[HSE06] InNaSb₄ in No. 62: calculated band gap = 0.74 eV